Calculated properties

r2SCAN meta-GGA gives cubic barium indium tantalate (space group No. 225) a crystal density of 7.73 g/cc, a formation energy with respect to competing phases of -71 meV atom⁻¹ and a cohesive energy per atom of 6.13 eV per atom.

DFT (PBE) gives trigonal TiCu₂Te₂ (space group No. 164) a crystal density of 6.75 g/cc, a formation energy with respect to competing phases of 349 meV atom⁻¹, a cohesive energy per atom of 3.50 eV per atom and an electronic density of states at the Fermi level N(EF) of 0.80 per eV per atom.

DFT (PBE) gives orthorhombic MnVTa (space group No. 74) a crystal density of 11.21 g/cc, a formation energy with respect to competing phases of 12 meV atom⁻¹, a cohesive energy per atom of 6.04 eV per atom and an electronic density of states at the Fermi level N(EF) of 0.72 per eV per atom.

r2SCAN meta-GGA predicts that tetragonal Sn₃Au₂Mg (space group No. 115) has a crystal density of 9.06 g/cc, a formation energy with respect to competing phases of 19 meV atom⁻¹, a cohesive energy per atom of 3.32 eV per atom and an electronic density of states at the Fermi level N(EF) of 0.35 per eV per atom.